First-principles data

Crystal, Space group, Case, Method, Remark, Result
Ge5Si3C4, Pm, -, PBE+rVV10L, doubtful: it includes the strain energy of another functional's geometry, formation energy per atom 0.45 eV/atom
orthorhombic BeSeTeZn, "Pmm2, no. 25", +1.2% equibiaxial strain in (100), GW (G0W0@PBE), -, computed band gap 2.20 eV